First-principles data

When W diffusion along the Σ3 (110) twist grain boundary in bcc Mo is calculated with RPBE (remark: the same calculation in r2SCAN missed its lab check), the segregation energy relative to the most stable site in bulk Mo (negative = favourable) is 0.01 eV. We ran r²SCAN on H diffusion along the coincidence-site-lattice interface between Mo(110) and β-Si3N4(0001) (commensurate 15:2 interface supercell, rotated 19.5°, Si3N4 strained 3.6%/1.5%) (remark: this method missed its lab check; an idealized interface) and found that its segregation energy relative to the most stable site in bulk Mo (negative = favourable) is -1.09 eV.